DFT results

Within r²SCAN, SiGe₅N₈ (space group Pm, no. 6) ((001) in-plane biaxial strain of +1.5%, no out-of-plane cell relaxation) (remark: doubtful) is found to have a directional harmonic mean hole mass ⟨1/mh*⟩⁻¹ of 1.584 m0. Within PBEsol, SiO₂ (space group Fddd, no. 70) is found to have a directional harmonic mean hole mass ⟨1/mh*⟩⁻¹ of 2.342 m0. Within r2SCAN+D3(BJ), InGaSeTe (space group P-6m2) is found to have a directional harmonic mean hole mass ⟨1/mh*⟩⁻¹ of 0.211 m0. ZrGeO₄ (space group Cmmm, no. 65) was studied in revPBE, where its directional harmonic mean hole mass ⟨1/mh*⟩⁻¹ equals 1.802 m0. orthorhombic Sb₂Se₃ was studied in PBE+D3(BJ), where its directional harmonic mean hole mass ⟨1/mh*⟩⁻¹ equals 0.418 m0. Mg₃Zn₂O₅ (space group R3̄m, no. 166) (under biaxial strain of -3% in the (0001) plane) was studied in PBE, where its directional harmonic mean hole mass ⟨1/mh*⟩⁻¹ equals 1.158 m0, its elastic strain energy equals 20.20 meV/atom and its mean in-plane stress (negative in compression) equals -11.49 GPa. K₂CdF₂I₂ (space group P4/mmm, no. 123) was studied in r2SCAN+D3(BJ), where its directional harmonic mean hole mass ⟨1/mh*⟩⁻¹ equals 0.828 m0. MgO (uniaxial strain ∥ [110]: +1.5%, transverse dimensions constant) was studied in PBE, where its directional harmonic mean hole mass ⟨1/mh*⟩⁻¹ equals 0.845 m0, its elastic strain energy equals 1.952 meV/atom and its σ (uniaxial, tension positive) equals 4.658 GPa. Cd₂MgSe₃ (space group P3m1, no. 156) (uniaxial strain ε = +1.5% along [11̄00]) was studied in PBE, where its directional harmonic mean hole mass ⟨1/mh*⟩⁻¹ equals 0.263 m0 and its σ (uniaxial, tension positive) equals 0.665 GPa. sidorenkite (Na₃MnCPO₇) (uniaxial strain ε = +1% along [001]) was studied in PBEsol (remark: doubtful), where its directional harmonic mean hole mass ⟨1/mh*⟩⁻¹ equals 1.970 m0. Within r²SCAN, GaBAs₂ (space group P4̄m2, no. 115) is found to have a directional harmonic mean hole mass ⟨1/mh*⟩⁻¹ of 0.172 m0. Al₄AsP₃ (space group P4̄3m, no. 215) was studied in r²SCAN, where its directional harmonic mean hole mass ⟨1/mh*⟩⁻¹ equals 0.331 m0. Within PBEsol, LaBiAl₂O₆ (space group R32, no. 155) is found to have a directional harmonic mean hole mass ⟨1/mh*⟩⁻¹ of 1.596 m0. Within revTPSS, RbPbI₂Br (space group Pmmm, no. 47) is found to have a directional harmonic mean hole mass ⟨1/mh*⟩⁻¹ of 0.447 m0. Within r2SCAN+rVV10, Cu₂InAlO₄ (space group P2/m, no. 10) (under biaxial strain of -2.4% in the (001) plane) is found to have a directional harmonic mean hole mass ⟨1/mh*⟩⁻¹ of 1.125 m0. Within PBE+D3(BJ), Zn₂STe (space group P3m1, no. 156) ((112̄0) in-plane biaxial strain of -2.25%, no out-of-plane cell relaxation) is found to have a directional harmonic mean hole mass ⟨1/mh*⟩⁻¹ of 0.269 m0, an elastic strain energy of 11.41 meV/atom and a mean in-plane stress (negative in compression) of -3.462 GPa.